Calculated properties

compound, symmetry, case, functional, remark, result, lab value
BaIn2, Imma, "(011) surface, ending in Ba over In", r2SCAN, -, tensile surface stress averaged over directions 0.8 N/m, -
Ca4PdN2, Cmcm, "Si on N's site, in the growth that favours it most", r2SCAN with HSE06 band edges, -, formation energy with Fermi level at valence band top (charge +3) 3.13 eV; formation energy with Fermi level at valence band top (charge +2) 2.99 eV; formation energy with Fermi level at valence band top (charge -1) 4.51 eV, -
tungsten diselenide, "P6_3/mmc, hexagonal", "gallium diffusing interstitially, bulk 2H, q=+1", HSE06, "r2SCAN's barrier changed by -0.13 eV from the smaller supercell to the larger, so it may not be converged in the cell's size", migration barrier (within the (0 0 1) plane) 1.36 eV, -
Cu2MgSiSe4, "Pmn2_1, orthorhombic", "magnesium-on-copper antisite, growth conditions giving the lowest defect formation energy", r2SCAN with HSE06 band edges, further charges may be stable, formation energy with Fermi level in mid gap 0.96 eV, -
LaAgW2O8, C2/m, "(110) surface, ending in O over O and LaAgO2", r2SCAN, -, outer atoms move out from slab middle (O) -0.09 Å, -
alumina, "C2/m, monoclinic", "silicon diffusing interstitially, θ-phase, q=0", r2SCAN, -, migration barrier (along [0 1 0]) 0.33 eV; upper bound on the migration barrier (within the (1 0 0) plane) 3.24 eV, -
W2O3(PO4)2, Pnma, self-trapped hole, r2SCAN, -, trapping energy 0.81 eV; level above valence band 2.18 eV; distortion energy 1.37 eV, -
Heusler Pd2TiAl, Fm-3m, "(111) surface, ending in half a plane of Al over Pd", r2SCAN, -, outer atoms move out from slab middle (Al) -0.29 Å, -
Bi4F15, R-3c, -, r2SCAN, -, states at Fermi level with spin-orbit coupling 0.25 per eV per atom, -
Pb2CdTeO6, C2/c, "neutral O vacancy, site 8f at 0.16 0.05 0.85, O-rich", r2SCAN, -, formation energy 2.58 eV, -
Gd0.5Dy0.5VO3, Pnma, random alloy, r2SCAN+U, "One of its two starts of the spins gave no result, and may have been far lower, so its energies are only upper limits", mean sizes of spin moments in atomic spheres without the 4f moments of Dy (Gd) 6.84 μB; mean sizes of spin moments in atomic spheres without the 4f moments of Dy (V) 1.51 μB, -
ZrAuZn4, "P6/mmm, hexagonal", "(0001)-oriented surface, terminated by a half-occupied layer of Au, with 2 Zn beneath", r2SCAN, -, work function 4.08 eV, -
titanium dioxide, "I4_1/amd, tetragonal", "gallium diffusing interstitially, anatase, q=+3", HSE06, -, migration barrier (in all three dimensions) 0.91 eV, -
monoclinic gallium telluride, "C2/m, monoclinic", "fluorine at the tellurium position, crystallographic site 4i, (x, y, z) = (0.04, 0, 0.33)", r2SCAN+rVV10 with HSE06 band edges, -, transition level above valence band (+1/-1) 0.62 eV; transition level below conduction band (+1/-1) 1.06 eV; transition level above valence band (-1/-3) 1.50 eV; transition level below conduction band (-1/-3) 0.18 eV, -
SrMg2S3, "P-3m1, trigonal", lanthanum at the strontium position, r2SCAN with HSE06 band edges, further charges may be stable, unpaired electrons (charge +1) 0.00; unpaired electrons (charge 0) 1, -
(Al0.625As0.375)2O3, "R-3c, rhombohedral", randomly mixed alloy, r2SCAN, "The cell didn't keep the structure that is given, since its atoms moved up to 2.1 Å from their sites, so its values are those of a distorted form; The semilocal gap was 0.09 eV narrower at other k-points than at the end members' valleys, so the gap is too wide by about that", volume 11.9 Å³/atom, -
Y0.5La0.5OF, P4/nmm, random alloy, r2SCAN, -, mean nearest neighbour distances (Y–O) 2.26 Å; mean nearest neighbour distances (Y–F) 2.53 Å; mean nearest neighbour distances (La–O) 2.37 Å; mean nearest neighbour distances (La–F) 2.60 Å, -
Sr2MnZrO6, "Fm-3m, cubic", "(311)-oriented surface, terminated by SrO (out of SrO3), with Mn beneath, from the bulk band edges", HSE06, -, ionization energy 5.02 eV, -
Zr4PSe5, C2/m, "(100) surface, ending in 2 Se over Zr", r2SCAN, -, outer atoms move out from slab middle (Se) 0.07 Å, -
matlockite-type strontium fluorochloride, "P4/nmm, tetragonal", chlorine interstitial, r2SCAN with HSE06 band edges, further charges may be stable, emission width at 300 K (electron capture at charge 0) 0.90 eV, -
NbS4, "C2/c, monoclinic", missing niobium atom, r2SCAN+rVV10 with HSE06 band edges, "further charges may be stable; From another starting structure this defect rearranged the whole cell, so a lower form exists, its energies are upper limits, and its levels may be wrong", zero phonon line (electron capture at charge 0) 0.84 eV; relaxation energy (electron capture at charge 0) 0.50 eV; mean phonon energy (electron capture at charge 0) 18 meV; lower bound on the Huang Rhys factor (electron capture at charge 0) 27.0; classical barrier to nonradiative capture (electron capture at charge 0) 0.06 eV, -
4H-silicon carbide, -, silicon-on-carbon antisite neighboring nitrogen at an interstitial site, HSE06, Si_C–N_i can rearrange into a lower defect, metastable transition level above valence band (+2/+1) 0.91 eV; metastable transition level below conduction band (+2/+1) 2.23 eV, -
Sr3Ir4Ga4, I-43m, dilute Sn solute, r2SCAN, it replaces Ga, heat of solution at saturation 0.88 eV; change of volume 8.9 Å³ per solute atom, -
gittinsite (CaZrSi2O7), -, aluminum at the silicon position, HSE06, -, transition level above valence band (0/-1) 1.11 eV; transition level below conduction band (0/-1) 5.48 eV, -
ZrSi2O6, C2/c, "interstitial Zr, in the growth that favours it most", r2SCAN with HSE06 band edges, -, formation energy with Fermi level at valence band top (charge -2) 17.41 eV, -
Y3Ru4Ge13, "Pm-3n, cubic", "(100)-oriented surface, Y2Ge5-terminated, with 2 Ge beneath and, on the other side, terminated by 2 Ge, with 2 Ge and YRu4 beneath", r2SCAN, -, mean surface energy 1.25 J/m²; mean tensile surface stress averaged over directions 0.9 N/m, -
BiSbTe3, P21/m, "(10-2) surface, ending in Te over BiTe, Sb and Te", r2SCAN+rVV10, -, outer atoms move out from slab middle (Te) 0.24 Å, -
NaBaP3O9, "P2_12_12_1, orthorhombic", "fluorine at the oxygen position, Wyckoff site 4a, x = 0.01, y = 0.06, z = 0.93", HSE06, -, transition level above valence band (+1/-1) 4.66 eV; transition level below conduction band (+1/-1) 2.80 eV, -
12R-lead iodide, -, -, r2SCAN+rVV10, -, formation energy -0.73 eV/atom, "PbI2 (trigonal, P-3m1): formation enthalpy = -175.5 kJ/mol, or -0.6063 eV/atom (298 K)"
alpha-cristobalite GeO2, P41212, Sb on Ge's site, r2SCAN with HSE06 band edges, -, emission width at 300 K (hole capture at charge 0) 0.75 eV, -
Zn4Se3S, R3m, "S and Se on each other's sites, charge: 0", r2SCAN, -, energy to exchange two nearby atoms -0.08 eV, -
Dy3CuGeSe7, P63, "N on Se's site, site 6c at 0.09 0.57 0.75", DD-RSH-CAM, further charges may be stable; 4f levels left out, transition level above valence band (0/-1) 0.51 eV; transition level below conduction band (0/-1) 1.77 eV, -